compound & space group & system & functional & remark & isotropic ⁶⁹Ga hyperfine coupling a [MHz] & axial ⁶⁹Ga hyperfine coupling b (A∥ = a + 2b) [MHz] \\
\hline
wurtzite GaN & P63mc & Ca on Ga's site next to F on N's site, charge 0, spin 1/2, about C1 symmetry, nucleus: Ga with 3 N at 1.96 Å, with the most spin & r²SCAN on HSE06 geometries & this charge is never the stable one; the isotropic part lacks core polarization; in a test radical the isotropic part was over 25% off the all-electron value & 2154 & 97.5 \\